Simulation summary

According to HSE06 on r2SCAN geometries, an O atom (neighbours Zn at 1.88 Å (which has 3 O), Ga at 1.89 Å (4 O), Zn at 2.07 Å (4 O), Zn at 2.09 Å (4 O); 2.21 Å from the defect) at an O vacancy (charge +2; the missing O was bonded to 2 Ga and 3 Zn; nearest metals Zn at 2.1 Å, Ga at 2.2 Å, Zn at 2.4 Å, Zn at 2.4 Å and Ga at 2.8 Å) in low-density amorphous InGaZnO<sub>4</sub> (5.53 g/cm³) (remark: such values missed their lab check; a learned potential made the glass; includes a lasting rearrangement of the glass) has a quadrupole coupling C_Q of ¹⁷O of 1.91 MHz and a field-gradient asymmetry η of 0.83.